Simulation summary

We ran harmonic transition-state theory on rev-vdW-DF2 on the reaction CHOH* → COH* + H* on Si/Ti-terminated Ti5Si3(0001) (remark: this method missed its lab check on barriers; the program warned about an electronic state; the saddle is mainly another motion than the bond's breaking) and found that its 200 °C forward rate constant, log10(k/s⁻¹) is 4.8, its 300 °C forward rate constant, log10(k/s⁻¹) is 6.3, its 400 °C forward rate constant, log10(k/s⁻¹) is 7.3 and its log10 kb (s⁻¹ per site, unit coverages) at 300 °C is -1.7. We ran harmonic transition-state theory on r2SCAN+rVV10//rev-vdW-DF2 on the reaction Ru(Me-amd)2(CO)2* → Ru(CH3NC(CH3)NCH2)(Me-amd)(CO)2* + H* on Ru(10-11) (Me-amd: N,N'-dimethylacetamidinate) (remark: the same calculation in rev-vdW-DF2 missed its lab check on barriers) and found that its 200 °C forward rate constant, log10(k/s⁻¹) is 9.8, its 300 °C forward rate constant, log10(k/s⁻¹) is 10.2, its 400 °C forward rate constant, log10(k/s⁻¹) is 10.4, its log10 kb (s⁻¹ per site, unit coverages) at 300 °C is 3.8 and its log10 of the reactive uptake coefficient per gas-surface collision at T = 300 °C is 0.0. When cyclo[CH(O)CHCHCHCHCH]* + O* → cyclo[CCHCH(O)CHCHCH]* + OH* on Ir(111) is calculated with harmonic transition-state theory on RPBE//rev-vdW-DF2, the 200 °C forward rate constant per site at unit coverages, log10(k/s⁻¹) is -4.1, the 300 °C forward rate constant per site at unit coverages, log10(k/s⁻¹) is -1.1, the 400 °C forward rate constant per site at unit coverages, log10(k/s⁻¹) is 1.1 and the log10 kb (s⁻¹ per site, unit coverages) at 300 °C is 5.1. We ran harmonic transition-state theory on r2SCAN+rVV10//rev-vdW-DF2 on SiN(CH3)2(ads) → N(CH3)2(ads) + Si(ads) on the Mo(110) surface (remark: the same calculation in rev-vdW-DF2 missed its lab check on barriers) and found that its 200 °C forward rate constant, log10(k/s⁻¹) is 5.6, its 300 °C forward rate constant, log10(k/s⁻¹) is 6.7, its 400 °C forward rate constant, log10(k/s⁻¹) is 7.5 and its log10 kb (s⁻¹ per site, unit coverages) at 300 °C is 4.5. When the reaction RuO4* → RuO3* + O* on Al-terminated RuAl(100) precovered with 2.8 CH3CH(CH2)CH3 per nm² (1.07 nm² cell) is calculated with harmonic transition-state theory on RPBE//rev-vdW-DF2 (remark: the surface itself rearranges; the layer rearranges into a higher form than its reference, and a lower one may exist; the barrier may be too high, as the path starts above the reactants' lowest state; no saddle, and the path may rise further; may be too fast, as any rise to the separated fragments isn't counted), the 200 °C forward rate constant, log10(k/s⁻¹) is 4.6, the 300 °C forward rate constant, log10(k/s⁻¹) is 6.1 and the 400 °C forward rate constant, log10(k/s⁻¹) is 7.2. When SiH2F(ads) → SiHF(ads) + H(ads) on the Rh(211) surface is calculated with harmonic transition-state theory on RPBE//rev-vdW-DF2 (remark: a bond is so stretched that an adsorbate may be little more than its pieces), the 200 °C forward rate constant, log10(k/s⁻¹) is 13.0, the 300 °C forward rate constant, log10(k/s⁻¹) is 13.0 and the 400 °C forward rate constant, log10(k/s⁻¹) is 13.1. When the reaction (Cp)* → cyclo[CCHCHCHCH]* + H* on Si-terminated CoSi2(111) precovered with 16.1 Si per nm² (surface cell area 1.12 nm²) is calculated with harmonic transition-state theory on rev-vdW-DF2 (remark: this method missed its lab check on clean surfaces' barriers; the barrier may be too high, as the path starts above the reactants' lowest state), the 200 °C forward rate constant, log10(k/s⁻¹) is -0.8, the 300 °C forward rate constant, log10(k/s⁻¹) is 1.8, the 400 °C forward rate constant, log10(k/s⁻¹) is 3.6 and the log10 kb (s⁻¹ per site, unit coverages) at 300 °C is 3.1. We ran harmonic transition-state theory on r2SCAN+rVV10//rev-vdW-DF2 on the surface reaction SiClN(CH3)2* → SiN(CH3)2* + Cl* on the Si-terminated PtSi(011) surface (axes b < a < c) (remark: the same calculation in rev-vdW-DF2 missed its lab check on barriers) and found that its 200 °C forward rate constant, log10(k/s⁻¹) is 4.7, its 300 °C forward rate constant, log10(k/s⁻¹) is 6.3, its 400 °C forward rate constant, log10(k/s⁻¹) is 7.5 and its log10 kb (s⁻¹ per site, unit coverages) at 300 °C is 4.4. When the Ti(C2H5)(CH3)Cl2* → Ti(CH3)Cl2* + C2H5* step on the Al-terminated (110) facet of γ-TiAl is calculated with harmonic transition-state theory on rev-vdW-DF2 (remark: this method missed its lab check on barriers), the 200 °C forward rate constant, log10(k/s⁻¹) is 6.7, the 300 °C forward rate constant, log10(k/s⁻¹) is 7.9, the 400 °C forward rate constant, log10(k/s⁻¹) is 8.8 and the log10 kb (s⁻¹ per site, unit coverages) at 300 °C is 9.4. When SiCl2F2* dissociation to SiClF2* + Cl* on Si-terminated RhSi(011), a MnP-type structure indexed with b < a < c is calculated with harmonic transition-state theory on rev-vdW-DF2 (remark: this method missed its lab check on barriers), the 200 °C forward rate constant, log10(k/s⁻¹) is 4.7, the 300 °C forward rate constant, log10(k/s⁻¹) is 6.1, the 400 °C forward rate constant, log10(k/s⁻¹) is 7.0, the log10 kb (s⁻¹ per site, unit coverages) at 300 °C is -5.4 and the log10 of the reactive uptake coefficient per gas-surface collision at T = 300 °C is -7.1. When the reaction AlH(N(CH3)3)* → Al(N(CH3)3)* + H* on Al-terminated θ-CuAl2(001) is calculated with harmonic transition-state theory on RPBE//rev-vdW-DF2 (remark: the surface itself rearranges), the 200 °C forward rate constant, log10(k/s⁻¹) is 8.8, the 300 °C forward rate constant, log10(k/s⁻¹) is 9.5, the 400 °C forward rate constant, log10(k/s⁻¹) is 10.0 and the log10 kb (s⁻¹ per site, unit coverages) at 300 °C is 9.4. We ran harmonic transition-state theory on r2SCAN+rVV10//rev-vdW-DF2 on CH3C(CH2)NCHC(ads) → CH2C(CH2)NCHC(ads) + H(ads) on Si-terminated NiSi2(111) (remark: the same calculation in rev-vdW-DF2 missed its lab check on barriers) and found that its 200 °C forward rate constant, log10(k/s⁻¹) is 6.7, its 300 °C forward rate constant, log10(k/s⁻¹) is 7.6, its 400 °C forward rate constant, log10(k/s⁻¹) is 8.3 and its log10 kb (s⁻¹ per site, unit coverages) at 300 °C is 3.9. When the reaction Sc(CH3NC(CH3)NCH2)* → Sc* + CH3NC(CH3)NCH2* on Al/Sc-terminated Al3Sc(111) precovered with 12.1 N per nm² (surface cell area 1.16 nm²) is calculated with harmonic transition-state theory on rev-vdW-DF2 (remark: this method missed its lab check on clean surfaces' barriers; the surface itself rearranges; the layer rearranges into a lower form than its reference; the layer has a lower arrangement that the search missed; counts from the reactant's rearranged layer; the top may be too high, as its layer is in a higher form than the reactant's; may include a further rebuilding of the surface; only an estimate, as no saddle converged), the 200 °C forward rate constant, log10(k/s⁻¹) is -4.7, the 300 °C forward rate constant, log10(k/s⁻¹) is -1.6 and the 400 °C forward rate constant, log10(k/s⁻¹) is 0.6. When SiClCH3(ads) → SiCH3(ads) + Cl(ads) on the Cu(111) surface is calculated with harmonic transition-state theory on optB88-vdW//rev-vdW-DF2 (remark: the same calculation in rev-vdW-DF2 missed its lab check on barriers), the 200 °C forward rate constant, log10(k/s⁻¹) is 9.1, the 300 °C forward rate constant, log10(k/s⁻¹) is 9.7, the 400 °C forward rate constant, log10(k/s⁻¹) is 10.1 and the log10 kb (s⁻¹ per site, unit coverages) at 300 °C is 9.8. We ran harmonic transition-state theory on RPBE//rev-vdW-DF2 on the reaction TiBr3* → TiBr2* + Br* on Si-terminated C49-TiSi2(021) (axes a < c < b) (remark: the surface itself rearranges) and found that its 200 °C forward rate constant, log10(k/s⁻¹) is 11.4, its 300 °C forward rate constant, log10(k/s⁻¹) is 11.7 and its 400 °C forward rate constant, log10(k/s⁻¹) is 11.9. We ran harmonic transition-state theory on RPBE//rev-vdW-DF2 on TaBr5(ad) + Al(CH3CH(CH2)CH3)2(ad) → TaBr4(ad) + Al(CH3CH(CH2)CH3)2Br(ad) on Al3Ta(110) (Al-terminated) (remark: a lower minimum lies just before the saddle) and found that its 200 °C forward rate constant per site at unit coverages, log10(k/s⁻¹) is 9.7, its 300 °C forward rate constant per site at unit coverages, log10(k/s⁻¹) is 10.1 and its 400 °C forward rate constant per site at unit coverages, log10(k/s⁻¹) is 10.3. When the reaction CHCHCHCHC* → CHCHCHC* + CH* on Al/Ir-terminated IrAl(110) is calculated with harmonic transition-state theory on r2SCAN+rVV10//rev-vdW-DF2 (remark: the same calculation in rev-vdW-DF2 missed its lab check on barriers), the 200 °C forward rate constant, log10(k/s⁻¹) is 0.8, the 300 °C forward rate constant, log10(k/s⁻¹) is 3.0, the 400 °C forward rate constant, log10(k/s⁻¹) is 4.6 and the log10 kb (s⁻¹ per site, unit coverages) at 300 °C is 3.7. When CH2NH2* → CHNH2* + H* on the Si-terminated tetragonal MoSi2(112) surface is calculated with harmonic transition-state theory on rev-vdW-DF2 (remark: this method missed its lab check on barriers), the 200 °C forward rate constant, log10(k/s⁻¹) is -1.2, the 300 °C forward rate constant, log10(k/s⁻¹) is 1.2 and the 400 °C forward rate constant, log10(k/s⁻¹) is 2.9. We ran harmonic transition-state theory on rev-vdW-DF2 on CHNH2* dissociation into NH2* and CH* on Ni(111) (remark: this method missed its lab check on barriers) and found that its 200 °C forward rate constant, log10(k/s⁻¹) is 5.4, its 300 °C forward rate constant, log10(k/s⁻¹) is 6.9, its 400 °C forward rate constant, log10(k/s⁻¹) is 7.9 and its log10 kb (s⁻¹ per site, unit coverages) at 300 °C is 2.2. When the splitting of surface-bound BH2N(C(CH3)(NCH3))(CH3) into surface-bound BHN(C(CH3)(NCH3))(CH3) and one hydrogen adatom on the (0001) face of cobalt is calculated with harmonic transition-state theory on rev-vdW-DF2 (remark: this method missed its lab check on barriers), the 200 °C forward rate constant, log10(k/s⁻¹) is 11.2, the 300 °C forward rate constant, log10(k/s⁻¹) is 11.5, the 400 °C forward rate constant, log10(k/s⁻¹) is 11.8, the log10 kb (s⁻¹ per site, unit coverages) at 300 °C is 11.5 and the log10 of the reactive uptake coefficient per gas-surface collision at T = 300 °C is 0.0. When the reaction CoH(PF3)4* → CoH(PF3)3* + PF3* on Al/Co-terminated CoAl(110) is calculated with harmonic transition-state theory on rev-vdW-DF2 (remark: this method missed its lab check on barriers; only an estimate, as no saddle converged; a reactant or product has no intact minimum; further bonds break past the saddle), the 200 °C forward rate constant, log10(k/s⁻¹) is 1.0, the 300 °C forward rate constant, log10(k/s⁻¹) is 3.1, the 400 °C forward rate constant, log10(k/s⁻¹) is 4.6 and the log10 of the reactive uptake coefficient per gas-surface collision at T = 300 °C is -10.2. We ran harmonic transition-state theory on RPBE//rev-vdW-DF2 on the surface step SiBr* + H* → HBr* + Si* over Si-terminated NbSi2(10-12) (remark: the saddle has no imaginary mode on a rigid slab) and found that its 200 °C forward rate constant per site at unit coverages, log10(k/s⁻¹) is -6.0, its 300 °C forward rate constant per site at unit coverages, log10(k/s⁻¹) is -2.7, its 400 °C forward rate constant per site at unit coverages, log10(k/s⁻¹) is -0.4 and its log10 kb (s⁻¹ per site, unit coverages) at 300 °C is 8.8. We ran harmonic transition-state theory on r2SCAN+rVV10//rev-vdW-DF2 on the reaction Rh(acac)3* → Rh(CH3C(O)CC(CH3)O)(acac)2* + H* on Al/Rh-terminated RhAl(110) (acac: acetylacetonate) (remark: the same calculation in rev-vdW-DF2 missed its lab check on barriers) and found that its 200 °C forward rate constant, log10(k/s⁻¹) is 5.0, its 300 °C forward rate constant, log10(k/s⁻¹) is 6.5, its 400 °C forward rate constant, log10(k/s⁻¹) is 7.5 and its log10 of the reactive uptake coefficient per gas-surface collision at T = 300 °C is -2.5. When Ta(HCl)(NH)Cl2* → Ta(NH)Cl2* + HCl* on the N-terminated ε-TaN(10-11) surface is calculated with harmonic transition-state theory on optB88-vdW//rev-vdW-DF2 (remark: the same calculation in rev-vdW-DF2 missed its lab check on barriers; a reactant or product has no intact minimum), the 200 °C forward rate constant, log10(k/s⁻¹) is 6.1, the 300 °C forward rate constant, log10(k/s⁻¹) is 7.2 and the 400 °C forward rate constant, log10(k/s⁻¹) is 8.0. We ran harmonic transition-state theory on optB88-vdW//rev-vdW-DF2 on SiF3* → SiF2* + F* on Co/Si-terminated CoSi(100) (remark: the same calculation in rev-vdW-DF2 missed its lab check on barriers) and found that its 200 °C forward rate constant, log10(k/s⁻¹) is 5.3, its 300 °C forward rate constant, log10(k/s⁻¹) is 6.5, its 400 °C forward rate constant, log10(k/s⁻¹) is 7.4 and its log10 kb (s⁻¹ per site, unit coverages) at 300 °C is 10.8. We ran harmonic transition-state theory on r2SCAN+rVV10//rev-vdW-DF2 on Ti(NH2)F4* → Ti(NH2)F3* + F* on N/Ti-terminated TiN(100) (remark: the same calculation in rev-vdW-DF2 missed its lab check on barriers) and found that its 200 °C forward rate constant, log10(k/s⁻¹) is -2.8, its 300 °C forward rate constant, log10(k/s⁻¹) is 0.0, its 400 °C forward rate constant, log10(k/s⁻¹) is 1.9 and its log10 kb (s⁻¹ per site, unit coverages) at 300 °C is -0.5. When CH3C(CH)N* → CH3C(C)N* + H* on Al/Ni-terminated NiAl(110) is calculated with harmonic transition-state theory on r2SCAN+rVV10//rev-vdW-DF2 (remark: the same calculation in rev-vdW-DF2 missed its lab check on barriers), the 200 °C forward rate constant, log10(k/s⁻¹) is 3.6, the 300 °C forward rate constant, log10(k/s⁻¹) is 5.3, the 400 °C forward rate constant, log10(k/s⁻¹) is 6.5 and the log10 kb (s⁻¹ per site, unit coverages) at 300 °C is 7.9.